Compound; Symmetry; Functional; Result
InVO3; Pm-3m; r²SCAN; formation energy -1.9 eV/atom
Pt3Zn5Sn2; No. 164; PET-MAD, harmonic, on a structure that the potential relaxed and DFT didn't; "lowest Γ-point optical phonon frequency from a machine-learned potential (negative if imaginary) 26 cm^-1; highest zone-centre mode wavenumber from an ML force field neglecting LO/TO splitting 212 cm^-1; minimum phonon frequency over cell-doubling q-points with a machine-learned interatomic potential (negative values denote imaginary frequencies) 8 cm^-1; wavenumber of the largest imaginary mode from a machine-learned force field (written as negative, 0 if absent) 0 cm^-1; maximum phonon frequency (machine-learning potential) 225 cm^-1; average phonon frequency from a machine-learning interatomic potential 122 cm^-1"
Ba3HfO5; No. 123; r²SCAN; average volume per atom 18 A^3/atom
Tb2Mo2Fe15; No. 166; r²SCAN; formation energy 0.0 eV/atom
(100)-oriented Th4AuAs3 surface; No. 139; r2SCAN+rVV10; γ_surf 1.1 J m⁻²
Y2TaTe5; No. 2; r2SCAN+rVV10; average volume per atom 32 A^3/atom
VWSi2; No. 1; r²SCAN; "density 9.14 g cm⁻³; E_hull (compound itself excluded from the hull) 125 meV per atom; cohesive energy per atom 5.80 eV/atom; density of states at the Fermi level 0.54 per eV per atom"
AgCuSF6; Cmcm; r2SCAN+rVV10; magnetization M 0.0 μB per atom
(10-11)-oriented PbSnTe2 surface; No. 166; r2SCAN+rVV10; γ_surf 0.4 J m⁻²
BaRh2SiS6; P-1; r²SCAN; "density 4.22 g cm⁻³; E_hull (compound itself excluded from the hull) 30 meV per atom; cohesive energy per atom 4.60 eV/atom"
Sc7Zr2S11; P-1; r²SCAN; bulk modulus 92 GPa
Fe4SnSe3S2; No. 1; r2SCAN+rVV10; "density 4.81 g cm⁻³; E_hull (compound itself excluded from the hull) 22 meV per atom; cohesive energy per atom 4.18 eV/atom"